Q: What does HSE give for BN2S2OF7 [P21/m]?
A: The calculated Eg is 7.52 eV.

Q: What does r²SCAN give for Y5Ga2 [C2/c]?
A: The calculated Eg is 0.00 eV.

Q: What does r2SCAN+rVV10 give for BeIn2Po4 [I-4]?
A: The calculated Eg is 0.63 eV.

Q: What does HSE give for Tl3Sm3HfS8 [R-3m, #166] (remark: 4f levels left out)?
A: The calculated Eg is 1.67 eV.

Q: What does HSE give for Y2CO [R-3m, #166]?
A: The calculated Eg is 0.37 eV.

Task: estimate the r²SCAN result for Rb3Cd2O4 [C2/m, #12].
Answer: calculated Eg 0.00 eV

Task: estimate the HSE result for BaZn3F9 [P6/mmm, #191].
Answer: calculated Eg 0.00 eV

Q: What does r2SCAN+rVV10 give for CsRbReO4 [I-4, #82]?
A: The calculated Eg is 1.25 eV.

Q: What does r²SCAN give for Mg3PdPt [Cmcm, #63]?
A: The calculated Eg is 0.00 eV.

Task: estimate the r2SCAN+rVV10 result for NaAt [Fm-3m].
Answer: calculated Eg 3.18 eV

Q: What does HSE give for Ce2Hf2O5S2 [I4/mmm]?
A: The calculated Eg is 2.49 eV.

Task: estimate the r²SCAN result for Ca2Pt6GeP [Pmmn, #59].
Answer: calculated Eg 0.00 eV